DFT results

Calculations on Ir on Sc's site in cubic Sc2O3 (Ia-3) (on the 8a site with 6 O neighbours at a mean 2.12 Å) with r²SCAN (remark: the spin is unsure) yield a local magnetic moment on the Ir atom in charge state +3, within its PAW sphere of 1.59 μ_B, a local magnetic moment on the Ir atom in charge state +2, within its PAW sphere of 1.24 μ_B, a local magnetic moment on the Ir atom in charge state +1, within its PAW sphere of 0.71 μ_B and a local magnetic moment on the Ir atom in charge state -3, within its PAW sphere of 0.84 μ_B.